Simulation summary

Compound & Space group & Theory & Result \\
\hline
Eu2AlSbO7 & No. 74 & HSE06 & calculated least direct gap 2.47 eV \\
FeInUS3 & Cmcm & r2SCAN & states at the Fermi level per eV per atom of its element (Fe 3d) 1.02; states at the Fermi level per eV per atom of its element (In 5s) 0.004; states at the Fermi level per eV per atom of its element (In 5p) 0.054; states at the Fermi level per eV per atom of its element (U 6d) 0.29; states at the Fermi level per eV per atom of its element (U 5f) 0.88; states at the Fermi level per eV per atom of its element (S 3p) 0.075 \\
Cs2TlInI4 & No. 10 & r2SCAN+rVV10 & electron effective mass 0.48 electron masses \\
ScIr5Ga4 & P4/mmm & r2SCAN & formation energy -0.59 eV per atom \\
KEuCuH4 & No. 11 & r2SCAN & electron density of states mass 1.1 m_e; effective density of conduction states at 300 K 3e+19 per cm³; distance to the next conduction band of its spin 0.19 eV; distance to the conduction bottom of the other spin 0.40 eV; hole density of states mass 49 m_e; effective density of valence states at 300 K 8.7e+21 per cm³ \\
C8H16Au2N8Zn & No. 12 & HSE06 & calculated least direct gap 2.71 eV; calculated band gap with spin-orbit coupling 2.52 eV; calculated least direct gap with spin-orbit coupling 2.52 eV \\
Sc2Ni9Sn & No. 123 & r2SCAN & unscreened plasma energy of free electrons 2.87 eV; least unscreened plasma energy over polarisations 2.45 eV; lowest plasmon 14.38 eV; plasmonic quality −ε1/ε2 at 633 nm 0.24; sunlight absorbed by an opaque piece 39 %; daylight through a 10 nm film 18 % \\
LaCu2GaP & No. 107 & r2SCAN & interband ε2 (0.5 eV) 2.7; interband ε2 (0.75 eV) 32; interband ε2 (1 eV) 27; interband ε2 (1.25 eV) 28; interband ε2 (1.5 eV) 20; interband ε2 (2 eV) 16 \\
C28H24CoN18 & P-1 & r2SCAN+rVV10 & nearest neighbours (C–H) 1.08 Å; nearest neighbours (C–N) 1.17 Å; nearest neighbours (C–C) 1.39 Å; nearest neighbours (Co–N) 2.08 Å \\
C12H36Cl3CrO6S6 & No. 148 & HSE06 & calculated least direct gap 4.78 eV \\
LiBa2Pd4Bi3 & No. 115 & r2SCAN+rVV10 & states at Fermi level with spin-orbit coupling 0.44 per eV per atom \\
Li3RhPa2Se6 & No. 12 & r2SCAN & volume 21.2 Å³ per atom \\
SrNi2Ge2 & No. 139 & r2SCAN & interband ε2 (0.5 eV) 31; interband ε2 (0.75 eV) 16; interband ε2 (1 eV) 13; interband ε2 (1.25 eV) 12; interband ε2 (1.5 eV) 12; interband ε2 (2 eV) 9.4 \\
Er5Ru2O12 & No. 12 & r2SCAN & volume 12.7 Å³ per atom \\
MgZr2Se4 & No. 10 & r2SCAN & width of hyperbolic range 0.93 eV; mean interband ε2 from 800 to 2500 nm 4.0 \\
Zr6Ru5Zn & No. 71 & r2SCAN & mean Bader charge (Zr) 1.51 e; mean Bader charge (Ru) -1.66 e; mean Bader charge (Zn) -0.73 e \\